Calculated properties

1. SrMgCoF6 in P-31c, (10-11) surface, ending in F over F and Co, from the bulk band edges: r²SCAN+U EA 2.25 eV
2. RuFeS₂ in P4̄m2, #115: r²SCAN+rVV10 layer exfoliation energy 25.9 meV/Å², exfoliation energy 92 meV per atom, single-layer work function Φ 4.57 eV, monolayer thickness between outermost atomic centers 2.56 Å, single-layer strain on separation from the parent crystal -0.6 %
3. zircon-type ZrSiO₄, aluminum interstitial migration, 3+ charge state: CCSD(T) embedded in RPA+ (remark: this method missed its lab check) activation energy for migration along [0 0 1] 0.52 eV
4. MgSiAsP (010) surface in Cc, #9, terminated by P over Si, from the bulk band edges: hybrid DFT (HSE06) ionisation energy 5.72 eV
5. monoclinic ZrO₂, pair made of a titanium substitutional on zirconium and a strontium substitutional on zirconium (Ti_Zr–Sr_Zr): hybrid DFT (HSE06) (remark: the host may rearrange around Sr_Zr–Ti_Zr(0); the host may rearrange around Sr_Zr(+2); the host may rearrange around Ti_Zr(+2)) pair binding energy (Fermi level at the host's own trapped hole's level, energy released on pairing) 0.22 eV
6. full-Heusler AlFeCo₂ (111) surface, terminated by a half-occupied layer of Co over Fe: DFT (r2SCAN) work function φ 4.10 eV
7. ScRbO₂ (101̄1) surface in R3̄m, #166, terminated by a half-occupied layer of Rb over O, from the bulk band edges: hybrid DFT (HSE06) ionisation energy 3.02 eV
8. B1 SrSe, interstitial lithium (Liᵢ): hybrid DFT (HSE06) (1+/0) charge transition level above the VBM 3.02 eV, (1+/0) charge transition level below the CBM 0.05 eV
9. Ag₄Rb₂S₃ in C2/m, #12, phosphorus substitutional on sulfur (P_S), Wyckoff position 4i (0.03, 0, 0.77), at the chemical potential limit that most favours the defect: r²SCAN with HSE06 band edges defect formation energy ΔH_D,q (q = 0, E_F = E_V) 2.82 eV, defect formation energy ΔH_D,q (q = -1, E_F = E_V) 2.97 eV
10. La₄GeSb₂Se (001) surface in P2/m, #10, terminated by a half-occupied layer of GeSe over 2 La: r²SCAN+rVV10 γ_surf 1.40 J m-2
11. Zn2TaN3 in Cmc21, Ta on Zn's site: r²SCAN with HSE06 band edges (3+/2+) charge transition level above the VBM 1.99 eV, (3+/2+) charge transition level below the CBM 1.51 eV, (2+/1+) charge transition level above the VBM 2.05 eV, (2+/1+) charge transition level below the CBM 1.44 eV, (1+/0) charge transition level above the VBM 3.05 eV, (1+/0) charge transition level below the CBM 0.44 eV
12. α-Bi₂O₃ in P2₁/c, #14, native bismuth interstitial (Biᵢ): hybrid DFT (HSE06) (3+/2+) charge transition level above the VBM 1.97 eV, (3+/2+) charge transition level below the CBM 1.40 eV, (2+/1+) charge transition level above the VBM 2.01 eV, (2+/1+) charge transition level below the CBM 1.36 eV, (1+/1-) charge transition level above the VBM 2.31 eV, (1+/1-) charge transition level below the CBM 1.06 eV